NaCa<sub>2</sub>ScBr<sub>8</sub> (space group P2/m) by HSE06 -> calculated least direct gap 4.39 eV, calculated band gap with spin-orbit coupling 4.21 eV, calculated least direct gap with spin-orbit coupling 4.24 eV
BaZnF4 (space group I4/mcm) by r2SCAN -> energy above hull 104 meV/atom, cohesive energy 4.48 eV/atom, density 4.68 g/cm³
BaHf(PO<sub>4</sub>)<sub>2</sub> (space group P-3) by r2SCAN -> r2SCAN gap without the coupling 5.76 eV
Zr4AlC2S (space group P-6m2) by r2SCAN -> volume 16.5 Å³ per atom